Simulation summary

Q: What does r²SCAN+rVV10 give for ordered AlSb0.5P0.5 [I-42d, tetragonal]?
A: The G-modulus is 41 GPa and the modulus of elasticity is 103 GPa.